Computed values

With r2SCAN+rVV10, we obtain for the etch step (*Ge)(*GeCl)(*Si)SiCl → the surface without it + SiCl2(g) (SiCl2 leaving, with its neighbour's Cl; once the site has reacted with 1 Cl2) on bare Si0.5Ge0.5(100) in the p(2×2) buckled-dimer reconstruction (1.22 nm² cell) (remark: one random arrangement of the alloy; the saddle covers only part of the step) a ZPE correction to the activation barrier of -0.02 eV.

With r2SCAN+rVV10, we obtain for the reaction O-SiH2(NEt2)* + H2 → O-SiH3* + HNEt2 (co-reactant's ligand exchange; following O-H* + SiH2(NEt2)2 → O-SiH2(NEt2)* + HNEt2; the grafted Si is bonded to one O of the surface) on (101)-oriented alpha-cristobalite SiO2 with a silanol number of 4.9 OH/nm2 (all single silanols) (1.63 nm² cell) a ZPE contribution to Ea (from the adsorbed state) of 0.07 eV, a ZPE correction to the TS energy (relative to separated reactants) of 0.10 eV, a ZPE correction to E_ads (before reaction) of 0.04 eV and a zero-point vibrational energy (ZPVE) correction to the energy of reaction, from separated reactants to separated products of 0.20 eV.

Calculations on the etch step CHF3(g) → CHF2 (on 1 O) + F (on 1 Ge) (CHF3 breaking its C-F bond) on adsorbate-free rutile GeO2(110) (1.07 nm² cell) with r2SCAN+rVV10 (remark: sensitive to the slab's thickness) yield a zero-point vibrational energy (ZPVE) correction to the barrier height from the adsorbed state of -0.07 eV, a zero-point energy correction to the TS energy with respect to the isolated reactants of -0.04 eV, a ZPE correction to E_ads (before reaction) of 0.03 eV and a vibrational zero-point correction to the product energy with respect to the infinitely separated reactants of 0.04 eV.

Calculations on the etch step (*Si)SiCl3 + Cl(g) → *Si• + SiCl4(g) (Cl• breaking the last Si-Si back bond; once the site has reacted with 2 HCl) on dimer-reconstructed Si(100)-(2×1) surface with each dimer atom capped by one H (1.18 nm² cell) with r2SCAN+rVV10 yield a ΔE_ZPE for the barrier measured from the adsorbed state of -0.01 eV.

Calculations on the reaction Ga(CH3)2* + H* → GaCH3* + CH4(g) (elimination from an adsorbed fragment; the group's CH3 leaves with the other site's H) at two bonded surface atoms (Ge-Ga(CH3)2 and Ge-H) on Ge(110) surface with its remaining dangling bonds terminated by H (1.36 nm² cell) with r2SCAN+rVV10 yield a zero-point energy correction to the activation energy of -0.08 eV and a zero-point energy correction to the reaction energy to the separated products of 0.03 eV.

Calculations on the reaction O-H* + SiH3Cl → O-SiH3* + HCl (first ligand exchange) on hydroxylated monoclinic HfO2 (-111) with terminal and bridging OH densities of 2.3 and 2.3 nm⁻² respectively (1.31 nm² cell) with r2SCAN+rVV10 (remark: other bonds change too) yield a ZPE contribution to Ea (from the adsorbed state) of -0.05 eV, a ZPE correction to the TS energy (relative to separated reactants) of 0.04 eV and a zero-point vibrational energy (ZPVE) correction to the energy of reaction, from separated reactants to separated products of -0.09 eV.

With r2SCAN+rVV10, we obtain for the reaction O-H* + Ti(OEt)4 → O-Ti(OEt)3* + EtOH (first ligand exchange) on hydroxylated α-Al2O3(0001), with 15.3 bridging OH per nm² (1.37 nm² cell) a ZPE contribution to Ea (from the adsorbed state) of -0.13 eV, a ZPE correction to the TS energy (relative to separated reactants) of -0.13 eV, a ZPE correction to E_ads (before reaction) of 0.00 eV and a zero-point vibrational energy (ZPVE) correction to the energy of reaction, from separated reactants to separated products of -0.01 eV.

Calculations on the ligand transfer F* + SiF3Cl → Cl* + SiF4, which hands Cl to a top Zn atom (originally bonded to 4 F and 1 O) on surface-fluorinated wurtzite ZnO(10-10), θ(F) = 11.9 nm⁻² (1.34 nm² cell) with r2SCAN+rVV10 (remark: other bonds change too; the saddle covers only a later part of the step; the saddle may be that of another motion; the surface is metastable, as it has a lower form) yield a zero-point correction to the activation barrier (from an intermediate) of -0.02 eV and a ZPE correction to the transition-state energy (vs. separated reactants) of 0.05 eV.

With r2SCAN+rVV10, we obtain for the reaction OH* + H* → H2O(g) (recombinative desorption) at an adatom and the nearest rest atom (N-H and Ga-OH) on otherwise H-passivated GaN(0001) slab with the 2×2 N-adatom structure (1.05 nm² cell) (remark: the saddle may be that of another motion) a zero-point energy correction to the activation energy of 0.01 eV.

With r2SCAN+rVV10, we obtain for the ligand transfer F* + Ga(NMe2)3 → NMe2* + GaF(NMe2)2, which hands NMe2 to a top In atom (originally bonded to 6 F) on InF3 surface with (01-12) orientation (1.17 nm² cell) (remark: the saddle may be that of another motion) a ΔE_ZPE for the barrier measured from the adsorbed state of -0.02 eV and a ZPE correction to the transition-state energy (vs. separated reactants) of -0.03 eV.

With r2SCAN+rVV10, we obtain for the etch step (*N)2(*NH)SiCl + H2O(g) → (*N)(*NH)SiCl(OH) + *NH (H2O breaking the Si-N back bond (to *N)) on β-Si3N4(0001) with 6.0 Cl and 6.0 NH per nm² (1.50 nm² cell) a zero-point vibrational energy (ZPVE) correction to the barrier height from the adsorbed state of -0.03 eV, a zero-point energy correction to the TS energy with respect to the isolated reactants of 0.00 eV, a ZPE correction to E_ads (before reaction) of 0.03 eV and a vibrational zero-point correction to the product energy with respect to the infinitely separated reactants of 0.10 eV.

With r2SCAN+rVV10, we obtain for the ligand transfer F* + GeCl4 → Cl* + GeFCl3, which hands Cl to the added Al atom (originally bonded to 5 F) on alpha-AlF3 (01-12) slab with one surplus AlF3 formula unit on the surface (1.92 nm² cell) a ΔE_ZPE for the barrier measured from the adsorbed state of -0.02 eV, a ZPE correction to the transition-state energy (vs. separated reactants) of 0.00 eV and a zero-point energy correction to the pre-reaction adsorption energy of 0.02 eV.

Calculations on the reaction Cl* + H* → HCl(g) (recombinative desorption) at two top atoms that face each other across a trough (In-Cl and P-H) on otherwise unpassivated InP(110) surface (1.47 nm² cell) with r2SCAN+rVV10 (remark: the saddle may be that of another motion) yield a zero-point energy correction to the activation energy of -0.03 eV.

With r2SCAN+rVV10, we obtain for the reaction CoCp2 → Co(C5H5)* + C5H5* (dissociative adsorption) on adsorbate-free TiN(100) (1.16 nm² cell) (remark: its electronic state is in doubt) a ZPE(TS) − ZPE(adsorbed state) of -0.04 eV, a ZPE correction to the transition state energy, referenced to the separated reactants of -0.06 eV and a ΔZPE_ads before reaction of -0.02 eV.

With r2SCAN+rVV10, we obtain for the etch step CH2F2(g) → CH2F (on 1 O and 1 Y) + F (on 3 Y) (CH2F2 breaking its C-F bond) on pristine (111) facet of bixbyite-phase Y2O3 (1.94 nm² cell) a zero-point vibrational energy (ZPVE) correction to the barrier height from the adsorbed state of -0.12 eV, a zero-point energy correction to the TS energy with respect to the isolated reactants of -0.08 eV, a ZPE correction to E_ads (before reaction) of 0.04 eV and a vibrational zero-point correction to the product energy with respect to the infinitely separated reactants of 0.01 eV.

Calculations on the reaction TiCl4 → TiCl3* + Cl* (dissociative adsorption) on bare Au(111) (1.16 nm² cell) with r2SCAN+rVV10 yield a ZPE(TS) − ZPE(adsorbed state) of -0.01 eV, a ZPE correction to the transition state energy, referenced to the separated reactants of -0.01 eV, a ΔZPE_ads before reaction of 0.00 eV and a ΔE_ZPE of the product state, referenced to the separated reactants of -0.01 eV.

Calculations on the reaction O-H* + Si2Cl6 → O-Si(SiCl3)Cl2* + HCl (first ligand exchange; SiCl3 = trichlorosilyl) on bixbyite-structure In2O3(111) surface hydroxylated with 3.4 bridge-bonded OH per nm² (1.78 nm² cell) with r2SCAN+rVV10 (remark: a more strongly bound state lies off this path; other bonds change too) yield a ZPE(TS) − ZPE(adsorbed state) of -0.07 eV.